[DFT-r2SCAN] YPd5Si in P4/mmm: density of electronic states g(E) within roughly 0.2 eV on either side of the Fermi level = 0.141 states/eV per atom
[DFT (LDA)] copper germanium telluride (Cu2GeTe3) in Imm2, -2.25% uniaxial deformation along [001] (remark: without LO-TO splitting): top zone-centre optical mode = 218 cm⁻¹